Calculated properties

In2TaNbN4 (P-6m2, hexagonal) by WC -> D(E) averaged from about 0.4 eV below to about 0.4 eV above EF 0.089 states/eV per atom